Q: What does harmonic transition-state theory on r2SCAN+rVV10//rev-vdW-DF2 give for the reaction Ru(acac)2* → Ru(acac)* + acac* on Ru(10-11) (acac: acetylacetonate) (remark: the same calculation in rev-vdW-DF2 missed its lab check on barriers; no saddle, and the path may rise further)?
A: The lg(k_fwd/s⁻¹) at 200 °C is 0.7, the lg(k_fwd/s⁻¹) at 300 °C is 3.1 and the lg(k_fwd/s⁻¹) at 400 °C is 4.7.

Q: What does harmonic transition-state theory on rev-vdW-DF2 give for the reaction Ni(iPr-amd)2* → Ni(CH3CH(CH3)NC(CH2)NCH(CH3)CH3)(iPr-amd)* + H* on Ni/Si-terminated NiSi(111) precovered with 2.6 Si per nm² (1.54 nm² cell, iPr-amd: N,N'-diisopropylacetamidinate) (remark: this method missed its lab check on clean surfaces' barriers; the surface itself rearranges; the layer rearranges into a higher form than its reference, and a lower one may exist; may be too fast, as any rise to the separated fragments isn't counted)?
A: The lg(k_fwd/s⁻¹) at 200 °C is -12.7, the lg(k_fwd/s⁻¹) at 300 °C is -8.3 and the lg(k_fwd/s⁻¹) at 400 °C is -5.1.

Task: estimate the harmonic transition-state theory on r2SCAN+rVV10//rev-vdW-DF2 result for SiIN(CH3)2(ads) → SiN(CH3)2(ads) + I(ads) on HfSi(210) (Si termination, b < c < a setting) (remark: the same calculation in rev-vdW-DF2 missed its lab check on barriers; no saddle was found on the path).
Answer: lg(k_fwd/s⁻¹) at 200 °C 11.3, lg(k_fwd/s⁻¹) at 300 °C 11.6, lg(k_fwd/s⁻¹) at 400 °C 11.9 and log10 of the backward rate constant in site⁻¹ s⁻¹ at 300 °C and unit coverages 10.1

Q: What does harmonic transition-state theory on r2SCAN+rVV10//rev-vdW-DF2 give for the reaction CO* → C* + O* on Rh(111) precovered with 9.9 CO per nm² (1.01 nm² cell) (remark: the same calculation in rev-vdW-DF2 missed its lab check on clean surfaces' barriers; the slab's lower magnetic state isn't used)?
A: The lg(k_fwd/s⁻¹) at 200 °C is -23.9, the lg(k_fwd/s⁻¹) at 300 °C is -17.5, the lg(k_fwd/s⁻¹) at 400 °C is -13.0, the log10 of the backward rate constant in site⁻¹ s⁻¹ at 300 °C and unit coverages is -3.4 and the log10 of the probability of reaction per impinging gas molecule at 300 °C, provided the layer does not block it is -18.9.